DFT results

Calculations on the reaction OH* + Si(nBu)(OH)3 → C4H11O3Si* + H2O (Si(nBu)(OH)3 = butyltrihydroxysilane) on methylated amorphous SiO$_2$ with 2.8 Si-CH$_3$/nm² and 1.4 OH/nm² (model of SiOCH) (supercell area 1.45 nm², p$_{gas}$ = 10 Pa) with transition-state theory on r2SCAN+rVV10 (remark: this method missed its lab check on sticking probabilities; one patch of a glass that a learned potential made; the slab may have a lower form) yield a log10(r$_{net}$ / s⁻¹) per site at 150 °C, competing reactions neglected of -7.8, a log10(r$_{net}$ / s⁻¹) per site at 250 °C, competing reactions neglected of -7.0, a log10(r$_{net}$ / s⁻¹) per site at 350 °C, competing reactions neglected of -6.5 and a log10(r$_{net}$ / s⁻¹) per site at 450 °C, competing reactions neglected of -6.1.
Calculations on the reaction Ir(MeCp)(chd) → Ir(chd)* + MeCp* (Ir(MeCp)(chd) = (1,3-cyclohexadiene)(methylcyclopentadienyl)iridium) on bare copper(111) (supercell area 0.88 nm², p$_{gas}$ = 10 Pa) with transition-state theory on r2SCAN+rVV10 (remark: this method missed its lab check on sticking probabilities; the product can fall back, so it assumes a further step that takes 1 s) yield a log10(r$_{net}$ / s⁻¹) per site at 150 °C, competing reactions neglected of -0.3, a log10(r$_{net}$ / s⁻¹) per site at 250 °C, competing reactions neglected of -0.4, a log10(r$_{net}$ / s⁻¹) per site at 350 °C, competing reactions neglected of -0.8 and a log10(r$_{net}$ / s⁻¹) per site at 450 °C, competing reactions neglected of -2.3.
With transition-state theory on rev-vdW-DF2//r2SCAN+rVV10, we obtain for the reaction HfCpCl3 → Hf(C5H5)Cl2* + Cl* (HfCpCl3 = trichloro(cyclopentadienyl)hafnium) at a full inhibitor layer of aniline (bound by aniline → C6H6N* + ½ H2; 2.7 per nm²) on bare tungsten(110) (supercell area 1.48 nm², p$_{gas}$ = 10 Pa) (remark: not checked against measurements; from a constrained structure, not a true saddle; the product can fall back, so it assumes a further step that takes 1 s; the top may be a constrained point on the way into the layer; with estimated vibrations) a log10(r$_{net}$ / s⁻¹) per site at 150 °C, competing reactions neglected of -7.5, a log10(r$_{net}$ / s⁻¹) per site at 250 °C, competing reactions neglected of -8.9 and a log10(r$_{net}$ / s⁻¹) per site at 350 °C, competing reactions neglected of -9.8.
Calculations on the reaction Ru(EtCp)2 → C14H17Ru* + H* (by C-H scission; Ru(EtCp)2 = bis(ethylcyclopentadienyl)ruthenium) at a full inhibitor layer of (diethylamino)trimethylsilane (bound by SiMe3(NEt2) → SiC7H18N* + ½ H2; 1.9 per nm²), less one molecule per cell, on bare ruthenium(0001) (supercell area 1.57 nm², p$_{gas}$ = 10 Pa) with transition-state theory on r2SCAN+rVV10 (remark: not checked against measurements; an unconfirmed saddle; assumes that the H is carried off; the inhibitors move aside, over an unknown barrier; with estimated vibrations) yield a log10(r$_{net}$ / s⁻¹) per site at 150 °C, competing reactions neglected of 3.4, a log10(r$_{net}$ / s⁻¹) per site at 250 °C, competing reactions neglected of 4.1 and a log10(r$_{net}$ / s⁻¹) per site at 350 °C, competing reactions neglected of 4.1.
Calculations on the reaction O-H* + HfCl4 → O-HfCl3* + HCl at a full inhibitor layer of trichloro(propyl)silane (bound by Si(nPr)Cl3 + H* → SiC3H7Cl2* + HCl; 2.5 per nm²), less one molecule per cell, on OH-terminated amorphous HfO$_2$ (6.7 OH nm⁻²) (supercell area 1.19 nm², p$_{gas}$ = 10 Pa) with transition-state theory on rev-vdW-DF2//r2SCAN+rVV10 (remark: not checked against measurements; one patch of a glass that a learned potential made; with estimated vibrations) yield a log10(r$_{net}$ / s⁻¹) per site at 150 °C, competing reactions neglected of 2.8, a log10(r$_{net}$ / s⁻¹) per site at 250 °C, competing reactions neglected of 4.0 and a log10(r$_{net}$ / s⁻¹) per site at 350 °C, competing reactions neglected of 3.6.
Calculations on the reaction RuCpEt(CO)2 → Ru(C5H5)Et(CO)* + CO* (RuCpEt(CO)2 = dicarbonyl(cyclopentadienyl)(ethyl)ruthenium) at a full inhibitor layer of butanethiol (bound by BuSH → C4H9S* + ½ H2; 5.6 per nm²) on clean TiN(100) surface (supercell area 1.78 nm², p$_{gas}$ = 10 Pa) with transition-state theory on rev-vdW-DF2//r2SCAN+rVV10 (remark: not checked against measurements; a structure isn't fully relaxed; from a constrained structure, not a true saddle; its electronic state is in doubt; other bonds change too; the final products' energy is unknown; the reference layer relaxed to a lower form; with estimated vibrations) yield a log10(r$_{net}$ / s⁻¹) per site at 150 °C, competing reactions neglected of -66.1, a log10(r$_{net}$ / s⁻¹) per site at 250 °C, competing reactions neglected of -53.9 and a log10(r$_{net}$ / s⁻¹) per site at 350 °C, competing reactions neglected of -45.5.
With transition-state theory on ωB97M-V//r2SCAN+rVV10, we obtain for the reaction [C6H5N]H* + Ru(EtCp)2 → [C6H5N]Ru(EtCp)* + EtCpH (Ru(EtCp)2 = bis(ethylcyclopentadienyl)ruthenium) at a full inhibitor layer of aniline (bound by aniline → C6H6N* + H*; 2.7 per nm²) on bare a-Al$_2$O$_3$ (supercell area 1.11 nm², p$_{gas}$ = 10 Pa) (remark: not checked against measurements; an unconfirmed saddle; one patch of a glass that a learned potential made; the separated products may be too high; with estimated vibrations) a log10(r$_{net}$ / s⁻¹) per site at 150 °C, competing reactions neglected of -36.4, a log10(r$_{net}$ / s⁻¹) per site at 250 °C, competing reactions neglected of -27.2 and a log10(r$_{net}$ / s⁻¹) per site at 350 °C, competing reactions neglected of -22.8.
With transition-state theory on r2SCAN+rVV10, we obtain for the reaction MoF6 → MoF4* + F* + F* at a full inhibitor layer of bis(dimethylamino)dimethylsilane (bound by SiMe2(NMe2)2 → SiC6H17N2* + ½ H2; 2.0 per nm²) on bare molybdenum(110) (supercell area 1.54 nm², p$_{gas}$ = 10 Pa) (remark: not checked against measurements; an upper limit; the adsorbed precursor is ionized, so this holds only at about one per cell; the inhibitors move aside, over an unknown barrier; with estimated vibrations) a log10(r$_{net}$ / s⁻¹) per site at 250 °C, competing reactions neglected of 4.2, a log10(r$_{net}$ / s⁻¹) per site at 400 °C, competing reactions neglected of 4.1 and a log10(r$_{net}$ / s⁻¹) per site at 550 °C, competing reactions neglected of 4.1.